PBEsol run on Ag2S (P63/mmc) (remark: doubtful) finished: density of states within about 0.2 eV of the Fermi level = 0.121 states/eV per atom